Calculations on IrCo₈ (space group I4/mmm, #139) with MACE-MPA-0 (machine-learned potential) yield a bulk modulus K of 208 GPa.
With PET-OMat-S (machine-learned potential), we obtain for ordered Mg₀.₂Zn₀.₈Se (space group I-4, #82) a bulk modulus K of 54 GPa.
With rVV10, we obtain for PtTeSeS₃ (space group P-1, #2) a bulk modulus K of 38 GPa.
With PET-OMAD-S (machine-learned potential), we obtain for Pb₄Sn₄Se₂Te₅S (space group C2/m, #12) a bulk modulus K of 48 GPa.
With PET-OMat-S (machine-learned potential), we obtain for InAl₂P₂As (space group Cm, #8) a bulk modulus K of 69 GPa.
With GGA-PBEsol, we obtain for Pd₆ZnSi (space group I4/mmm, #139) a bulk modulus K of 193 GPa.
Calculations on SrRu2GeP (space group I4mm) with GGA-PBEsol yield a bulk modulus K of 96 GPa.
With HSE06 hybrid DFT, we obtain for Sr₂ZrMnO₆ (space group Fm-3m, #225) (remark: not the ground state) a bulk modulus K of 184 GPa.
Calculations on KRhSe₂ (space group R-3m, #166) with GGA-PBEsol yield a bulk modulus K of 58 GPa.
Calculations on TiV₄Pt₅ (space group P4/mmm, #123) with MACE-MPA-0 (machine-learned potential) yield a bulk modulus K of 234 GPa.
With GGA-PBEsol, we obtain for AgRh₅Se₈ (space group F-43m, #216) a bulk modulus K of 111 GPa.
With rVV10, we obtain for NbWSe₄ (space group Pmma, #51) a bulk modulus K of 49 GPa.
With MACE-MPA-0 (machine-learned potential), we obtain for FeRh₂Co (space group I-4m2, #119) a bulk modulus K of 210 GPa.
With GGA-PBEsol, we obtain for Zr2Mo3Ge4 (space group P21/c) a bulk modulus K of 185 GPa.
With GGA-PBEsol, we obtain for Fe3Co3NiPt (space group C2/m) a bulk modulus K of 219 GPa.
With SevenNet-l3i5 (machine-learned potential), we obtain for Nb₃W₅Mo₈ (space group Cmmm, #65) a bulk modulus K of 250 GPa.
With GGA-PBEsol, we obtain for V₂AlN (space group P6₃/mmc, #194) a bulk modulus K of 190 GPa.
With SevenNet-l3i5 (machine-learned potential), we obtain for SrCrMn₂F₈ (space group Cmmm, #65) (remark: not the ground state) a bulk modulus K of 65 GPa.
With SevenNet-l3i5 (machine-learned potential), we obtain for MgLu₂TiO₆ (space group P2₁/c, #14) a bulk modulus K of 166 GPa.
With PET-OMAD-S (machine-learned potential), we obtain for YSc₃In₄N₈ (space group R3m, #160) a bulk modulus K of 181 GPa.
Calculations on Sr₂AcYO₄I₂ (space group Amm2, #38) with MACE-MPA-0+D3(BJ) (machine-learned potential) yield a bulk modulus K of 40 GPa.
With r2SCAN meta-GGA, we obtain for LaPtGe₂ (space group Cmcm, #63) a bulk modulus K of 106 GPa.
With r2SCAN meta-GGA, we obtain for Na₂AgCl₃ (space group Fmmm, #69) a bulk modulus K of 35 GPa.
With BEEF-vdW, we obtain for KAgCl₃ (space group C2/c, #15) (remark: doubtful: it relaxed to a cell whose proportions differ from the given one's by over 8%) a bulk modulus K of 14 GPa.